Computed values

crystal & space group & case & method & remark & calculated energy gap [eV] & measured \\
\hline
zinc-blende SiGe & - & (110) surface plane, d_slab = 13.9 Å, hydrogen termination & r2SCANh & - & 1.64 & Si0.5Ge0.5 (alloy, amorphous): optical gap = 1.45 eV (film, hydrogenated a-Si,Ge:H, about 50 at.% Ge, glow discharge, Tauc plot) \\
LaLuCO & R3m & - & DFT (r2SCAN) & doubtful: the gap is so narrow that the bands may be crossed or inverted & 0.14 & - \\